Simulation summary

anatase TiO2 with 1 Mg for Ti and 2 Sb for Ti in 8 formula units, lowest arrangement found, stress-free, space group P2, the ideal anatase cell's axes a ≤ b, single domain at 0 K and fixed strain
functional: r2SCAN+rVV10 with PBEsol's Born charges and ε∞
remark: this method missed its lab check
permittivity between fields of ±1 MV/cm (along b): 29.4
polarization induced by 1 MV/cm (along b, in the stiffer sense): 2.50 μC/cm²
energy density stored at 1 MV/cm (along b, in the stiffer sense): 1.24 J/cm³
polarization induced by 1 MV/cm (along b, in the softer sense): 2.53 μC/cm²
energy density stored at 1 MV/cm (along b, in the softer sense): 1.25 J/cm³

amorphous In-Zn mixed oxide with a molar In-to-Zn ratio of 1:5, O atom (of a hydroxyl; neighbours Zn at 1.99 Å (which has 4 O), Zn at 2.00 Å (4 O), Zn at 2.08 Å (4 O); H at 0.977 Å; 0.98 Å from the defect) at interstitial H (charge +1; as a hydroxyl; nearest metals Zn at 2.5 Å, Zn at 2.5 Å, Zn at 2.5 Å, Zn at 2.6 Å and Zn at 2.7 Å)
functional: r2SCAN ΔSCF
remark: a learned potential made the glass; without the cell's charged background, about 0.2 eV higher per unit of positive charge
core-level O 1s binding-energy shift (relative to its element's mean in the defect-free film): 1.94 eV

YMgPd [P-62m], crystal structure from r2SCAN
functional: r2SCAN with spin–orbit coupling + Boltzmann transport with a constant mean free path
remark: not checked against measurements
transverse orbital magnetoresistance Δρ/ρ (averaged over three axes, with field times mean free path at 100 T nm): 3.6 %
transverse orbital magnetoresistance Δρ/ρ (averaged over three axes, with field times mean free path at 1000 T nm): 64 %
longitudinal orbital magnetoresistance Δρ/ρ (averaged over three axes, with field times mean free path at 100 T nm): 2.1 %
longitudinal orbital magnetoresistance Δρ/ρ (averaged over three axes, with field times mean free path at 1000 T nm): 30 %

gas-phase reaction Al(CH3CH(CH3)O)(CH3)2 → Al(CH3)3 + CH3CHO
functional: r2SCAN-D4//PBE0-D3(BJ)
remark: the same calculation in ωB97M-V missed its lab check on main-group barriers; the saddle lies below the separated products
activation enthalpy at 298 K (one step): 140.6 kJ/mol

Hacac* → acac* + H* on the Rh(211) surface, Hacac: acetylacetone (enol), acac: acetylacetonate
functional: rev-vdW-DF2
remark: not checked against measurements
reaction energy (each species adsorbed separately): -0.25 eV

α-quartz SiO2 [P3_221], Si-site Cr (Cr_Si), charge 0, spin 1, about C2 symmetry, nucleus: Cr with 4 O at 1.74 Å, part of the defect and with the most spin
functional: DD-PBE0 on HSE06 geometries
remark: transition-metal guests' couplings missed their lab check; the orbital term is left out, and may be large
axial ⁵³Cr hyperfine coupling b (A∥ = a + 2b): -0.34 MHz

clean Ru(0001) vs. amorphous SiO2 with 4.1 OH/nm², initial uptake of tricarbonyl(1,3-cyclohexadiene)ruthenium after the inhibitor 3-hexyne (100 Pa; a full layer wherever it stays), precursor supplied at 10 Pa
functional: transition-state theory on rev-vdW-DF2//r2SCAN+rVV10 (no better than guessing on published processes)
remark: this method missed its lab check on sticking probabilities; first steps on ideal surfaces, not a film's selectivity; one patch of a glass that a learned potential made; the limits are for a further step that takes 1 s or no time; the slab has a lower form; this approach missed its lab check on selectivity; uptake on Ru(0001) is rough; uptake on SiO2 may be too low
lower limit of log10 of the uptake rate on Ru(0001) over that on SiO2 (150 °C): -18.4
lower limit of log10 of the uptake rate on Ru(0001) over that on SiO2 (250 °C): -15.3
lower limit of log10 of the uptake rate on Ru(0001) over that on SiO2 (350 °C): -13.8
upper limit of log10 of the uptake rate on Ru(0001) over that on SiO2 (150 °C): -9.1
upper limit of log10 of the uptake rate on Ru(0001) over that on SiO2 (250 °C): -6.0
upper limit of log10 of the uptake rate on Ru(0001) over that on SiO2 (350 °C): -6.1

substitutional Mg on one Al site 4.0 Å below the Al-terminated Al3Ta(110) surface
functional: rev-vdW-DF2
height of Mg above the clean surface's top atoms: -3.95 Å
displacement of Mg from the lattice site: 0.02 Å
distance from Mg to the nearest Ta: 2.78 Å
distance from Mg to the nearest Al: 2.85 Å
Bader charge of Mg: 1.42 e
largest displacement of a host atom: 0.11 Å

Si(111) surface with each topmost Si atom bonded to one H atom, etch step (*Si)GeH2(OH) + HCl(g) → *SiH + GeH2Cl(OH)(g) (HCl breaking the last Ge-Si back bond), 1.15 nm² surface cell
functional: transition-state theory on HSE06-D3(BJ)//r2SCAN+rVV10
remark: r2SCAN+rVV10 missed its lab check on barriers
log10 of the rate of crossing the barrier in s⁻¹ (from the gas at 1 Torr, per free site, 25 °C): -20.7
log10 of the rate of crossing the barrier in s⁻¹ (from the gas at 1 Torr, per free site, 250 °C): -10.7
log10 of the rate of crossing the barrier in s⁻¹ (from the gas at 1 Torr, per free site, 600 °C): -5.3
log10 of the rate constant of crossing the barrier in s⁻¹ (from the adsorbed state, 25 °C): -17.8
log10 of the rate constant of crossing the barrier in s⁻¹ (from the adsorbed state, 250 °C): -4.9
log10 of the rate constant of crossing the barrier in s⁻¹ (from the adsorbed state, 600 °C): 1.9

HfSi [Pnma], anti-site disordering, degree of long-range order η = 0.75, 1 for perfect order, 0 for a random alloy
functional: DFT-PBEsol
remark: the lattice partly rebuilt itself on relaxing; a cell changed shape, which a film might not allow
density: 9.89 g/cm³
volume change from the perfect crystal with as many sites (uncertain by 0.5 points or more): 4.0 %

B impurity at the (11-22) symmetric tilt boundary with [1-100] tilt axis in hexagonal close-packed Ru, best interstitial site found, one segregated atom per 0.95 nm² of boundary plane
functional: DFT-r2SCAN
remark: this method missed its lab check
segregation energy from an interstitial site in bulk Ru (negative if bound): -1.52 eV

Cu2O(100) with 5.6 bridging OH per 100 Å² (model for the native oxide on copper), reaction Hf(NEtMe)4 → Hf(NEtMe)3* + NEtMe* (with further changes of bonds; Hf(NEtMe)4 = tetrakis(ethylmethylamido)hafnium), 1.43 nm² supercell
functional: r2SCAN+rVV10
remark: this method missed its lab check on barriers; a higher saddle may lie on the way; an unconfirmed saddle
activation barrier (from the adsorbed state): 0.46 eV
transition-state energy (relative to the separated reactants): -1.04 eV

H3PO4-mediated Si–N bond cleavage in the Si(NHSiH3)F2-NHSiH3 cluster model of SiN_x in water, 1 M etchant, 3 more waters treated explicitly, associative channel
functional: r2SCAN-D4/SMD//B3LYP-D4
remark: this method missed its lab check
Gibbs energy of the product complex relative to the separated reactants (25 °C): -42.9 kJ/mol

amorphous In-Ga mixed oxide with a molar In-to-Ga ratio of 2:1, hydroxyl's O at interstitial H (charge +1)
functional: r2SCAN ΔSCF
remark: a learned potential made the glass; without the cell's charged background, about 0.2 eV higher per unit of positive charge; some sites include a lasting rearrangement of the glass
core-level O 1s binding-energy shift (relative to its element's mean in the defect-free film, mean over 8 sites): 1.58 eV
core-level O 1s binding-energy shift (relative to its element's mean in the defect-free film, lowest of 8 sites): 1.12 eV
core-level O 1s binding-energy shift (relative to its element's mean in the defect-free film, highest of 8 sites): 2.08 eV
core-level O 1s binding-energy shift (relative to its element's mean in the defect-free film, mean over the 3 sites where it's bonded to 3 In): 1.62 eV
core-level O 1s binding-energy shift (relative to its element's mean in the defect-free film, mean over the 3 sites where it's bonded to 1 In and 2 Ga): 1.80 eV

an isolated pair of neutral Br and Ru atoms, lowest electronic state found, relative to the separate atoms
functional: scalar-relativistic Hartree-Fock
remark: not checked against measurements
interaction energy (1.3 Å apart): 48.52 eV
interaction energy (1.4 Å apart): 31.50 eV
interaction energy (1.5 Å apart): 20.02 eV
interaction energy (1.6 Å apart): 12.43 eV
interaction energy (1.8 Å apart): 3.973 eV
interaction energy (2 Å apart): 0.204 eV

β-Ni3Sb [Fm-3m], crystal structure from r2SCAN
functional: PBEsol + Boltzmann transport with a constant relaxation time
remark: the same calculation in r2SCAN missed its lab check on Hall coefficients for a constant mean free path; the lattice has imaginary phonons at 295 K in one or more functionals
ordinary weak-field Hall coefficient at 295 K (negative if electron-like): 0.225 ×10⁻¹⁰ m³/C